Formula	Case	Method	Remark	Result
P-doped 2H-MoTe2 (P63/mmc, 6.25% of Te sites substituted, 1.6×10²¹ cm⁻³)	ordered uncharged dopants in a bulk layered crystal, r2SCAN+rVV10-optimized lattice of the undoped material, spin-orbit effects ignored	TASK on r²SCAN+rVV10 geometries	not checked against measurements; its carriers are neither clearly free nor bound	band velocity relative to the undoped band's (corrected for the array's band folding, valence band, at the level that one hole per dopant would reach) 1.02; spectral weight remaining in the unfolded VB where the Fermi level would lie for one hole per dopant 74 %; share of the band on P (valence band, at the level that one hole per dopant would reach) 3.1 %; share of the band on the replaced atom before doping (valence band, at the level that one hole per dopant would reach) 1.1 %
cubic In2O3 (space group Ia-3) in which H replaces 2.08% of the O atoms (9.5×10²⁰ cm⁻³)	periodic dopants in the neutral charge state, lattice vectors of the r2SCAN-relaxed undoped host, spin-orbit effects omitted	LAK on r²SCAN geometries	not checked against measurements	band velocity renormalization v/v_undoped at the Fermi surface (corrected for Brillouin-zone folding) 0.89; spectral weight of the unfolded band at the Fermi surface 91 %; H band character at EF 0.8 %; projection of the pristine host band onto the atom the dopant replaces, at the Fermi surface 0.9 %
rhombohedral InGaZnO4 (R3m) with Ca substituting for 25% of the Zn (3.1×10²¹ dopants per cm³)	crystalline, separate Ga and Zn layers, periodic dopants (q = 0), undoped r2SCAN cell, w/o SOC	TASK on r²SCAN geometries	not checked against measurements	conduction band velocity renormalization v/v_undoped at the nominal Fermi level for one electron per dopant (corrected for Brillouin-zone folding) 1; spectral weight of the unfolded conduction band at the level corresponding to one electron per dopant 94 %; Ca character of the CB (at EF for 1 e⁻ per dopant) 0.4 %; fraction of the conduction band on the replaced host atom prior to doping, at the filling level for one electron per dopant 1.9 %
Be-doped GaN (P63mc, 6.25% of Ga sites substituted, 2.7×10²¹ cm⁻³)	periodic dopants in the neutral charge state, lattice vectors of the r2SCAN-relaxed undoped host, spin-orbit effects omitted	DFT (r2SCAN)	not checked against measurements	band velocity renormalization v/v_undoped at the Fermi surface (corrected for Brillouin-zone folding) 0.95; spectral weight of the unfolded band at the Fermi surface 77 %; Be band character at EF 1.4 %; projection of the pristine host band onto the atom the dopant replaces, at the Fermi surface 1.5 %